Simulation summary

Be2TeSe in P-4m2
functional: HSEsol
remark: doubtful: it includes the strain energy of another functional's geometry
energy of mixing from BeTe and BeSe in the F-43m structure: 40.15 meV/atom